First-principles data

- bare monoclinic HfO2(-111), recoil ejection of Hf from the surface, kick along the outward normal to the Hf atom, which has 6 Hf-O bonds to the surface and lies 0.91 Å below the highest atom, 1.31 nm² cell at 0 K, one trajectory after a recoil of 17.38 eV: r2SCAN molecular dynamics attractive force drawing Hf back to the surface after 143.48 fs 3.39 eV/Å, attractive force drawing Hf back to the surface after 187.42 fs 0.95 eV/Å, attractive force drawing Hf back to the surface after 246.3 fs 0.55 eV/Å
- reaction Ir(acac)3* → Ir(CH3C(O)CC(CH3)O)(acac)2* + H* on Ir(111) precovered with 23.6 B per nm², 1.61 nm² cell, acac: acetylacetonate: harmonic transition-state theory on rev-vdW-DF2 (remark: this method missed its lab check on clean surfaces' barriers; the search may have missed a lower arrangement of the layer) log10(k1/s⁻¹), forward step, T = 200 °C -2.1, log10(k1/s⁻¹), forward step, T = 300 °C 0.6, log10(k1/s⁻¹), forward step, T = 400 °C 2.4, log10 of the reactive sticking coefficient at 300 °C -5.3